Calculated properties

Formula & Space group & Case & Theory & Result \\
\hline
ScGaAl2N4 & P-42m & +1% biaxial strain in the (001) plane & r2SCAN & lowest Γ-point phonon frequency excluding acoustic modes (imaginary reported as negative) 216.6 1/cm; isotropic average of the lattice thermal conductivity tensor at 300 K 68.63 W m⁻¹ K⁻¹; lattice thermal conductivity perpendicular to the c axis at 300 K 69.70 W m⁻¹ K⁻¹; κph ∥ c at 300 K 66.50 W m⁻¹ K⁻¹; directionally averaged lattice thermal conductivity at 300 K without isotope scattering 70.25 W m⁻¹ K⁻¹ \\
zinc-blende SiGe & F-43m & +2.25% uniaxial strain along [110] & SevenNet-l3i5 (machine-learned potential) & lowest Γ-point phonon frequency excluding acoustic modes (imaginary reported as negative) 327.6 1/cm \\
MoPt2Cu & #123 & - & PBEsol & DOS within ~0.2 eV of EF 0.518 states/eV per atom; average electron speed at the Fermi level 5.409 10⁵ m/s; Hill-averaged shear modulus GH 122.5 GPa; Young's modulus (Voigt–Reuss–Hill average) 316.8 GPa; C11 466.2 GPa; C12 117.5 GPa \\
MgInCu4 & #216 & - & PBEsol & DOS within ~0.2 eV of EF 0.454 states/eV per atom; intraband plasma frequency ωp (isotropic average) 6.765 eV; orientation-averaged ρλ product 8.631 10⁻¹⁶ Ω m² \\